Calculated properties

Within DFT (LDA), Ge$_{2}$SbGaTe$_{5}$ (#156) (remark: doubtful: it includes the strain energy of another functional's geometry) is found to have a formation energy from the elements of -0.10 eV per atom.

Hf3Ta2Se8Te2 (P3m1) was studied in DFT (PBE) (remark: doubtful: it includes the strain energy of another functional's geometry), where its formation energy from the elements equals -0.98 eV per atom.

Within DFT (r2SCAN), LiCuClBr (#160) (remark: doubtful: it includes the strain energy of another functional's geometry) is found to have a formation energy from the elements of -1.23 eV per atom.

Within rVV10, Pb4SOSeTe (Pm) is found to have a formation energy from the elements of -0.62 eV per atom.

In$_{4}$Al$_{2}$N$_{3}$As$_{3}$ (#8) was studied in DFT (PBE), where its formation energy from the elements equals -0.08 eV per atom.

CsLi$_{2}$CuO$_{2}$ (#139) was studied in AM05, where its formation energy from the elements equals -1.24 eV per atom.

NaS (sodium disulfide) (#216) was studied in DFT (PBEsol), where its formation energy from the elements equals -0.01 eV per atom. When NaS (P-62m) is measured, the formation enthalpy is -48.1 kcal/mol (298 K).

Within DFT (LDA), Ga$_{6}$N$_{5}$P (#8) (remark: doubtful: it includes the strain energy of another functional's geometry) is found to have a formation energy from the elements of -0.53 eV per atom.

Within PET-OMAD-S (machine-learned potential), In$_{5}$AsSb$_{4}$ (#123) is found to have a formation energy from the elements of 0.08 eV per atom.

HfZr$_{2}$N$_{3}$ (#139) was studied in DFT (LDA) (remark: doubtful: it includes the strain energy of another functional's geometry), where its formation energy from the elements equals -2.40 eV per atom.

Cu2NiAg (R3m) was studied in DFT (PBEsol), where its formation energy from the elements equals 0.14 eV per atom.

tetragonal potassium hexabromotellurate was studied in DFT (PBE), where its formation energy from the elements equals -1.12 eV per atom.